Computed values

[LDA] Cu3MoN4 (space group Pmn21): density of states N(E) averaged over approximately E_F ± 0.4 eV = 0.711 states/eV per atom
[HSE06] SnPb5SiC (space group I-4, #82): density of states N(E) averaged over approximately E_F ± 0.4 eV = 0.180 states/eV per atom
[rSCAN] Ti2IrPtGe2 (space group P-4m2, #115): density of states N(E) averaged over approximately E_F ± 0.4 eV = 0.840 states/eV per atom
[OFR2] Ru5Ge (space group P2/m, #10): density of states N(E) averaged over approximately E_F ± 0.4 eV = 1.068 states/eV per atom
[LDA] ordered Y3MgAl0.5In1.5 (space group I4mm, #107), on the lattice of Y6Zn2AlIn3: density of states N(E) averaged over approximately E_F ± 0.4 eV = 0.675 states/eV per atom
[LDA] Nb2PtAl3 (space group P6_3/mmc, #194): density of states N(E) averaged over approximately E_F ± 0.4 eV = 0.411 states/eV per atom
[WC] GaAl5N3As3 (space group P3m1, #156): density of states N(E) averaged over approximately E_F ± 0.4 eV = 0.098 states/eV per atom
[PBEsol] CsNa2Bi (space group Pmmn, #59): density of states N(E) averaged over approximately E_F ± 0.4 eV = 0.389 states/eV per atom
[PBEsol] MnFeNiGa (space group Imm2, #44): density of states N(E) averaged over approximately E_F ± 0.4 eV = 0.741 states/eV per atom, degree of spin polarisation around E_F = 55.05 %, max. Γ phonon freq. (computed cell) = 287.0 cm-1, largest atomic spin magnetic moment = 2.722 Bohr magnetons
[r²SCAN] YScAg3 (space group Cmcm): density of states N(E) averaged over approximately E_F ± 0.4 eV = 0.624 states/eV per atom, max. Γ phonon freq. (computed cell) = 191.8 cm-1, mixing energy relative to Sc2Ag3 and Y2Ag3 in the I4/mmm structure = 13.69 meV atom⁻¹
[rVV10] Sn2MnTe4 (space group C2/m, #12): density of states N(E) averaged over approximately E_F ± 0.4 eV = 0.478 states/eV per atom, degree of spin polarisation around E_F = 11.88 %, largest atomic spin magnetic moment = 3.765 Bohr magnetons
[HSE06+D3(BJ)] SnPt2S2Te4 (space group C2/m, #12): density of states N(E) averaged over approximately E_F ± 0.4 eV = 0.190 states/eV per atom
[PBEsol] Cr4PtGaS8 (space group F-43m, #216): density of states N(E) averaged over approximately E_F ± 0.4 eV = 0.452 states/eV per atom, degree of spin polarisation around E_F = 54.34 %, largest atomic spin magnetic moment = 2.595 Bohr magnetons
[BEEF-vdW] Zr2NbVW2 (space group C2/m, #12): density of states N(E) averaged over approximately E_F ± 0.4 eV = 1.214 states/eV per atom, mixing energy relative to ZrNbW and ZrVW in the Imma structure = 5.76 meV atom⁻¹
[r2SCAN+SOC] HfTi2S3Se2Te (space group Cm): density of states N(E) averaged over approximately E_F ± 0.4 eV = 0.297 states/eV per atom
[HSE06] InGaAlSbP4 (space group Pm, #6): density of states N(E) averaged over approximately E_F ± 0.4 eV = 0.083 states/eV per atom, max. Γ phonon freq. (computed cell) = 416.3 cm-1
[LDA (VWN)] TaCu2Al (space group Cmmm, #65): density of states N(E) averaged over approximately E_F ± 0.4 eV = 0.512 states/eV per atom
[r²SCAN] ordered MgHf0.5Zr1.5In3 (space group I4mm, #107): density of states N(E) averaged over approximately E_F ± 0.4 eV = 0.492 states/eV per atom, max. Γ phonon freq. (computed cell) = 228.4 cm-1
[BEEF-vdW] W3SnS7Se (space group P3m1, #156): density of states N(E) averaged over approximately E_F ± 0.4 eV = 0.071 states/eV per atom
[AM05] rutile VO2 (space group P42/mnm): density of states N(E) averaged over approximately E_F ± 0.4 eV = 0.583 states/eV per atom, degree of spin polarisation around E_F = 69.51 %, largest atomic spin magnetic moment = 1.013 Bohr magnetons
[r²SCAN] Ta4AlSi (space group I422, #97): density of states N(E) averaged over approximately E_F ± 0.4 eV = 0.565 states/eV per atom
[PBEsol] NbAl5 (space group R-3c): density of states N(E) averaged over approximately E_F ± 0.4 eV = 0.321 states/eV per atom, Hill-averaged shear modulus G_H = 87.04 GPa, polycrystalline Young's modulus (Hill) = 207.3 GPa, C11 = 201.9 GPa, C12 = 51.84 GPa, C13 = 59.35 GPa
[LDA] Cu10InSn (space group C2/m), -0.8% biaxial strain in the (010) plane: density of states N(E) averaged over approximately E_F ± 0.4 eV = 0.276 states/eV per atom
[AM05] Pt (space group Fm-3m): density of states N(E) averaged over approximately E_F ± 0.4 eV = 1.516 states/eV per atom
[MS2] Co6Zn3Si2Ge (space group Cmmm): density of states N(E) averaged over approximately E_F ± 0.4 eV = 0.553 states/eV per atom
[r²SCAN] HfV2Mn3 (space group P4/mmm, #123) (remark: doubtful): density of states N(E) averaged over approximately E_F ± 0.4 eV = 0.664 states/eV per atom, degree of spin polarisation around E_F = -8.20 %, max. Γ phonon freq. (computed cell) = 283.5 cm-1, largest atomic spin magnetic moment = 3.112 Bohr magnetons
[r²SCAN] Mg9InAl2 (space group P4/mmm, #123): density of states N(E) averaged over approximately E_F ± 0.4 eV = 0.389 states/eV per atom
[r²SCAN] PtRhB2 (space group F222, #22): density of states N(E) averaged over approximately E_F ± 0.4 eV = 0.444 states/eV per atom, max. Γ phonon freq. (computed cell) = 796.2 cm-1
[r2SCAN+rVV10] Ba2La2AsP (space group Imma): density of states N(E) averaged over approximately E_F ± 0.4 eV = 0.860 states/eV per atom
[rVV10] ordered Hf0.5Ti0.5NbSe4 (space group C2/m, #12): density of states N(E) averaged over approximately E_F ± 0.4 eV = 0.535 states/eV per atom, Hill-averaged shear modulus G_H = 25.63 GPa, polycrystalline Young's modulus (Hill) = 63.56 GPa, max. Γ phonon freq. (computed cell) = 271.2 cm-1, mixing energy relative to HfNbSe4 and TiNbSe4 in the P2/m structure = 3.787 meV atom⁻¹, Poisson's ratio ν_H in the Hill approximation = 0.240
[HISS] Hf6Al3CN2 (space group C2/m, #12): density of states N(E) averaged over approximately E_F ± 0.4 eV = 0.227 states/eV per atom
[vdW-DF2] Nb3CuAu2Zn6 (space group Cmmm), -3.6% uniaxial strain along [010]: density of states N(E) averaged over approximately E_F ± 0.4 eV = 0.470 states/eV per atom, uniaxial stress (tension positive) = -1.644 GPa